DFT results

At the optB88-vdW//rev-vdW-DF2 level, the reaction Ir(EtCp)(cod)* + O* → Ir(cyclo[CCH2CH2CHCHCH2CH2CH])(EtCp)* + OH* on Ir(100) (cod: 1,5-cyclooctadiene) (remark: the same calculation in rev-vdW-DF2 missed its lab check; a lower minimum lies just before the saddle) shows a barrier height from the separately adsorbed reactants of 1.82 eV.